{"compound": "PbGeO2S2", "space_group": "Cmmm", "method": "MACE-MPA-0 (machine-learned potential)", "remark": "without LO-TO splitting", "top optical phonon [cm⁻¹]": 434}
{"compound": "Al1 Cd7", "space_group": "#123", "method": "DFT (PBEsol)", "volume [Å³ per atom]": 20.7}